Simulation summary

With r²SCAN+rVV10, we obtain for the clean NiAl(110) surface after uptake of 17.3 Br atoms/nm² (0.92 nm² surface cell) (remark: a rebuilt layer, which a real surface needn't reach; from a provisional projection) a mean ICOHP per Br-Al bond, added Br with 1 Al neighbors of -6.68 eV and an avg. Br-Al bond order from ICOBI, added Br on 1 Al of 0.94.
With r²SCAN+rVV10, we obtain for α-Al2O3(0001) (initially bare) after replacement of 5.1 O/nm² with 2 Br per O (1.37 nm² surface cell) (remark: a rebuilt layer, which a real surface needn't reach; from a provisional projection) a mean ICOHP per Br-Al bond, added Br with 1 Al neighbors of -6.93 eV and an avg. Br-Al bond order from ICOBI, added Br on 1 Al of 0.94.